Calculated properties

AgHf4N3 (R-3m) by r²SCAN -> optical dielectric constant (real part, 633 nm) -10, ε_2 at 633 nm 19
MgIr3In2 (P4/mmm) by r²SCAN -> formation energy from the elements -0.3 eV atom⁻¹
Cs₂C₃HO₃N₃·2H₂O (Imm2) by r²SCAN -> elastic modulus c44 7.1 GPa, elastic modulus c55 4.8 GPa, elastic modulus c66 5.6 GPa
BaSn₃ (R3̄m) by r²SCAN -> nearest-neighbour Sn–Sn distance 2.97 Å, nearest-neighbour bond length d(Ba–Sn) 3.59 Å